Computed values

According to rev-vdW-DF2, Al(CH3)3 adsorbed on Al-terminated θ-CuAl2(001) precovered with 2.2 dmap per nm² (1.83 nm² cell, dmap: 1-dimethylamino-2-propoxide) (remark: this method missed its lab check on clean surfaces; the surface itself rearranges) has an adsorption energy E_ads (negative = bound) of -1.13 eV. According to ωB97X-D3(BJ), gaseous In(allyl)Me2⁺ (doublet, cation of: (allyl)dimethylindium) has a minimum center–ligand bond length r(In–C) of 2.092 Å, a longest centre–ligand distance r_max(In–C) of 2.881 Å, an angle between two In–C bonds of 162 degrees, a smallest C-In-allyl angle of 98 degrees and a largest C-In-allyl angle of 100 degrees. At the PBEsol ΔSCF on r2SCAN+rVV10 geometries level, an F atom (bonded to C, and to Hf of the surface) of intact adsorbed hexafluoroacetylacetone (enol) on amorphous HfO₂ with a surface OH density of 6.7 nm⁻² (θ = 0.84 nm⁻²) (remark: not checked against measurements; one small patch, and a learned potential made the glass; at best metastable, as a reacted form is lower; a bond of the surface opens) shows a F 1s binding energy shift relative to F bonded to C in gas-phase hexafluoroacetylacetone (1.32 Å from its heavy neighbor) of -1.29 eV. At the transition-state theory on ωB97M-V//r2SCAN+rVV10 level, the reaction GeH2(g) + H* → GeH3* (insertion in a surface bond) at a surface Ge atom on H-terminated Ge(110) (surface supercell of 1.36 nm²) (remark: not checked against measurements) shows a log10 k (s⁻¹) for barrier crossing from the adsorbed state, 300 °C of 11.5, a log10 k (s⁻¹) for barrier crossing from the adsorbed state, 400 °C of 11.8 and a log10 k (s⁻¹) for barrier crossing from the adsorbed state, 500 °C of 12.0. According to r2SCAN, an In atom (bonded to 6 O; 3.64 Å from the defect) at an O vacancy holding one H (charge -1; as H on metal; the missing O was bonded to 2 In and 1 Zn; nearest metals In at 1.9 Å, Zn at 2.2 Å, In at 2.2 Å, Ga at 3.3 Å and Ga at 3.6 Å) in InGaZnO₄ in the amorphous phase (remark: such values missed their lab check, which had only other elements; a learned potential made the glass; it may ionize in a larger cell; metals trap two of the electrons, and in HSE06 such forms are almost never as stable as charge +1; includes a lasting rearrangement of the glass) has a ¹¹⁵In quadrupolar coupling constant C_Q of -201 MHz and an asymmetry parameter of the nuclear quadrupole interaction of 0.86. At the rev-vdW-DF2 level, the reaction Ru(cyclo[C(CH(CH2)(CH3))CHCHC(CH3)CHCH])(chd)* → Ru(chd)* + cyclo[C(CH(CH2)(CH3))CHCHC(CH3)CHCH]* on Ru(10-15) (chd: 1,3-cyclohexadiene) (remark: this method puts whole depositions too far uphill) shows a reaction energy with each species adsorbed separately of -1.06 eV. According to PBE0-D3(BJ)//ωB97X-D3(BJ), the gas-phase ion-pair formation e⁻ + SiHFCl2 → SiHCl2⁺ + F⁻ + e⁻ (remark: not checked against measurements) has a thermodynamic threshold energy at 0 K of 11.04 eV. At the r2SCAN level, an O atom (bonded to 2 In, 1 Ga and 1 Zn; 2.58 Å from the defect) at interstitial H (charge -1; as H on metal; nearest metals Zn at 1.7 Å, In at 2.1 Å, Ga at 2.2 Å, In at 3.2 Å and In at 3.7 Å) in amorphous phase of In-Ga-Zn-O with 4:1:1 cation stoichiometry (remark: not checked against measurements; a learned potential made the glass; usually not the lowest form at this charge; includes a lasting rearrangement of the glass; without the cell's charged background, about 0.2 eV higher per unit of positive charge; with the core hole its sign may differ) shows an initial-state O 1s core-level shift (CLS) from the mean O binding energy in the defect-free film of 0.43 eV and an initial-state ΔBE(O 1s) vs. the same atom without the defect of 0.06 eV. According to TASK, C in place of Si close to the boundary between the SiO₂ film and the 4H-SiC(11̄00) substrate (1.1 Å into the 4H-SiC from interface 1, at a site bonded to 3 C + 1 O) (remark: one site in one model; one charge is only metastable; includes a wider rearrangement of the stack; its rebonding leaves an atom further out short of a bond; the same calculation in HSE06 missed its lab check) has a (+2/+1) charge transition level above the VBM of 4H-SiC of -0.65 eV and a (+2/0) charge transition level above the VBM of 4H-SiC of -0.51 eV. At the ωB97M(2)//PBE0-D3(BJ) level, the gas-phase reaction WOCl4 + NH3 → WOCl3(NH2) + HCl (remark: not checked against measurements; the barrier from the reactants' complex may be much higher) shows a one-step activation enthalpy at 298 K relative to the separated reactants of 55.4 kJ/mol. According to r2SCAN+rVV10, initially clean monoclinic ZrO₂(1̄11) with 3.0 HF per nm² adsorbed (cell area 1.33 nm²) (remark: a rebuilt layer, which a real surface needn't reach; from a provisional projection) has a mean F-Zr ICOHP for added fluorine bonded to 1 Zr of -4.73 eV and a mean ICOBI per F–Zr bond, added F with 1 Zr neighbors of 0.55. According to LAK on r2SCAN geometries, an O atom (bonded to 1 In and 1 Ga; to 1 In and 2 Ga without the defect; 3.39 Å from the defect) at an O vacancy (charge +2; the missing O was bonded to 1 In and 2 Ga; nearest metals In at 1.9 Å, Ga at 2.0 Å, Ga at 2.1 Å, In at 3.3 Å and In at 3.4 Å) in amorphous In-Ga oxide (In:Ga = 1:2) (remark: such values missed their lab check; a learned potential made the glass; includes a lasting rearrangement of the glass) has a ¹⁷O quadrupole coupling constant (C_Q) of 5.20 MHz.